Computed values

Mo4Pt [R-3m]
functional: PET-MAD-S 1.6 (machine-learned potential)
Voigt–Reuss–Hill shear modulus: 76.99 GPa
aggregate Young's modulus Y (VRH): 206.8 GPa
C11: 347.4 GPa
C12: 208.6 GPa
C13: 119.5 GPa
C33: 388.3 GPa

Mg2ZnN2 [C2/m]
functional: r²SCAN
remark: without LO-TO splitting
highest optical phonon frequency at Γ: 687 cm⁻¹

Sr3MgO [Pm-3m]
functional: PET-OMAD-S (machine-learned potential)
remark: without LO-TO splitting
highest optical phonon frequency at Γ: 202 cm⁻¹

CaZn2SeO6 [R3]
functional: GAM
CBM effective mass: 0.36 m_e